First-principles data

compound  space group  case  theory  remark  effective mass of electrons [m_e]  experiment
SrAl6ZrO12  C2, monoclinic  -1% biaxial strain parallel to (100)  GGA-PBE  -  2.05  -
In2Ga2AlP5  R3m, rhombohedral  pressure: 1.5 GPa  PBE+D3(BJ)  -  0.11  -
CsLiTeO4  I-4, tetragonal  -  r²SCAN  -  0.72  -
InGaPAs  I212121  -1.5% uniaxial strain along [010]  GGA-PBEsol  -  0.03  -
NaBr  Pm-3m  -  GGA-PBEsol  -  0.29  -
Ca2ZrTiO6  P4/mmm, tetragonal  -  r²SCAN  doubtful  0.73  -
Sr2Ca2As2O  Cmm2  -2% biaxial strain in the (100) plane  GGA-PBEsol  -  0.25  -
Hf2SnGeO8  Cmmm  -0.75% biaxial strain in the (010) plane  r²SCAN  -  0.38  -
SiCO4  P63mc, hexagonal  -  GGA-PBEsol  -  0.63  -
ordered Ga0.5Al0.5N  P3m1, trigonal  ε_biax = +3% in the (0001) plane, all other strains zero  revPBE+D3(BJ)  -  0.22  -
BST50  Fm-3m, cubic  -1.2% biaxial strain parallel to (001)  GGA-PBEsol  -  0.55  -
As3N5  Imm2, orthorhombic  +1.2% biaxial strain parallel to (100)  PBEsol+D3(BJ)  -  0.28  -
Zn3GaAlO6  R3m, rhombohedral  +3% [0001] uniaxial strain  r²SCAN  -  0.25  -
Sr2CP2Cl2  C2/m, monoclinic  -  GGA-PBE  doubtful  3.75  -
SnZnSe2  -  2D form  r²SCAN  -  0.29  -
β-quartz silica  -  +1% biaxial strain parallel to (0001)  GGA-PBEsol  -  0.52  SiO2 (amorphous): electron mass = 0.5 m_e (film, tunnelling effective mass, thermally grown thin oxide, Fowler-Nordheim tunnelling)
rock-salt AgCl  Fm-3m  +1.5% uniaxial strain along [110], other dimensions held  GFN1-xTB (tight binding)  -  0.76  unstrained AgCl (Fm-3m): electron mass = 0.431 m_e (polaron mass, cyclotron resonance)
Ge4SSe2Te  Pm, monoclinic  +1% [010] uniaxial strain  rev-vdW-DF2  doubtful  0.22  -
Ge2Y2O5  P-3m1, trigonal  -  DFT-LDA  -  0.40  -
Li3BiSe3  R3c, rhombohedral  -  LAK  -  0.52  -
Zn7S6Se  Imm2, orthorhombic  -0.5% biaxial strain parallel to (001)  DFT-LDA  -  0.16  -
cotunnite (lead chloride)  Pnma, orthorhombic  -  GGA-PBEsol  doubtful: the k-points may have missed a band edge, or a crossing of bands  0.74  -
Lu2GaAlO6  Cm, monoclinic  -  GGA-PBEsol  -  0.35  -
Mo2SSe2Te  Cm, monoclinic  +1.2% [001] uniaxial strain  PBE+D3(BJ)  -  0.66  -
ordered Sn0.75Ge0.25O  C2/m, monoclinic  -  rev-vdW-DF2  -  0.30  -
B4N3P  Cm  -  GGA-PBE  -  0.44  -
ordered Sc0.625In0.375N  Pmm2, orthorhombic  +2.4% [010] uniaxial strain  GGA-PBE  -  0.32  -
ordered MoSe1.5Te0.5  P-6m2, hexagonal  P3m1 ordered phase, 15% dissimilar pairs  PBE+D3(BJ)  doubtful: the gap is so narrow that the bands may be inverted  0.65  -
Cs2NaScF6  Fm-3m, cubic  -  AM05  doubtful  5.67  -
Zr2TiSiO8  I-4  -  GGA-PBE  -  2.43  -
Li3TaO4  Pmn21  -  GGA-PBE  -  0.67  -
orthorhombic strontium hydride  -  -3.6% biaxial strain parallel to (001)  WC  -  0.53  -